First-principles data

Co2PdNi3As3 (space group Amm2) was studied in r2SCAN, where its mean distance from Pd to its 11 nearest neighbours equals 2.664 Å.